Calculated properties

| Formula | Symmetry | Functional | Lightness in the CIE L*a*b* color space | CIELAB a* | b* coordinate in CIELAB colour space | Chroma C* |
|---|---|---|---|---|---|---|
| Zr3Al | I4/mmm, No. 139 | r2SCAN | 80 | -3 | 1 | 3 |
| DyIrSi3 | I4mm, No. 107 | r2SCAN | 78 | 2 | 0.00 | 2 |